Calculated properties

amorphous indium gallium zinc oxide with an atomic ratio of In:Ga:Zn = 3:1:1, O atom (bonded to 2 In and 1 Ga; 3.60 Å from the defect) at an O vacancy holding one H (charge +1; as H on metal; the missing O was bonded to 2 In and 2 Zn; nearest metals Zn at 1.7 Å, Zn at 1.8 Å, In at 2.5 Å, In at 2.7 Å and Zn at 3.6 Å) by HSE06 on r2SCAN geometries (remark: such values missed their lab check; a learned potential made the glass) -> oxygen-17 quadrupolar coupling C_Q 6.28 MHz
amorphous indium gallium zinc oxide with an atomic ratio of In:Ga:Zn = 2:3:1, O atom (bonded to 2 In and 1 Ga; 3.83 Å from the defect) at an O vacancy with one H 2.1 Å away (charge -1; as H on metal; the missing O was bonded to 1 In and 2 Ga; the metals nearest to the vacant site are Ga at 1.6 Å, Ga at 1.6 Å, In at 2.3 Å, Ga at 3.5 Å and Ga at 3.8 Å) by r²SCAN (remark: such values missed their lab check; a learned potential made the glass; metals trap two of the electrons, and in HSE06 such forms are almost never as stable as charge +1) -> oxygen-17 quadrupolar coupling C_Q 4.92 MHz, ηQ 0.45